Simulation summary

| formula | symmetry | theory | remark | net magnetization [μB/atom] |
|---|---|---|---|---|
| Al<sub>2</sub>Si<sub>2</sub>O<sub>7</sub> | C2/m | r²SCAN | - | 0.00 |
| LiRh<sub>2</sub>Si<sub>2</sub> | P4/mbm | r²SCAN | - | 0.00 |
| AcAsS | P2<sub>1</sub>/m | r²SCAN | - | 0.00 |
| Ba3(P2S6)S | P63 | r²SCAN+rVV10 | - | 0.00 |
| tungsten diboride (WB<sub>2</sub>) | P-6m2 | r²SCAN | - | 0.00 |
| Ca2MnO3 | P-3m1 | r²SCAN | - | 0.00 |
| LaAg<sub>2</sub>Cd<sub>8</sub>Tl | R-3m | r²SCAN | - | 0.00 |
| La2GeSb | P42/mmc | r²SCAN+rVV10 | - | 0.00 |
| Na<sub>4</sub>B<sub>2</sub>O<sub>5</sub> | C2/c | HSE06 | - | 0.00 |
| Ta7Tl2C6 | P-3m1 | r²SCAN | - | 0.00 |
| Cu2Mg3GeO6 | C2/m | r²SCAN | - | 0.00 |
| AgMnTeO<sub>6</sub> | C2 | r²SCAN+U | the magnetic order is undecided | 0.00 |
| PaNi | Cmcm | r²SCAN | - | 0.00 |
| CoAlO3 | R-3 | HSE06 | - | 0.00 |
| Ta3Co2Au3 | P2/m | r²SCAN | - | 0.00 |
| CsSr2Nb3O10 | P4/mmm | r²SCAN | - | 0.00 |
| Bi<sub>2</sub>SbSe<sub>3</sub> | P-3m1 | r²SCAN+rVV10 | - | 0.00 |
| InWO<sub>4</sub> | Cmmm | r²SCAN+U | the magnetic order is undecided | 0.17 |
| ReGe<sub>2</sub> | I4/mmm | r²SCAN | - | 0.00 |
| IrTaO<sub>4</sub> | I4<sub>1</sub>md | HSE06 | - | 0.00 |
| In<sub>2</sub>Ti<sub>8</sub>N<sub>7</sub> | P-6m2 | LDA | - | 0.00 |
| LaCuSe<sub>2</sub> | P2<sub>1</sub>/c | r²SCAN | - | 0.00 |
| Ni<sub>8</sub>CoGe<sub>7</sub>Te<sub>8</sub>O<sub>48</sub> | P312 | r²SCAN+U | the magnetic order is undecided | 0.12 |
| Y4Sc3S8 | C2/m | r²SCAN | - | 0.00 |